Simulation summary

Task: estimate the HSE06 hybrid DFT result for the (110) surface plane of tetragonal Ag₄AlZn₅ (space group P4/mmm, #123) (d_slab = 3.9 Å) (remark: doubtful: it includes the strain energy of another functional's geometry).
Answer: E_surf 0.9 J m⁻²

Task: estimate the r2SCAN+rVV10 result for the (112̄0) surface plane of hexagonal cesium trichlorovanadate(II) (space group P6₃/mmc, #194) (d_slab = 10.8 Å) (remark: not the ground state; doubtful: it includes the strain energy of another functional's geometry).
Answer: E_surf 0.3 J m⁻²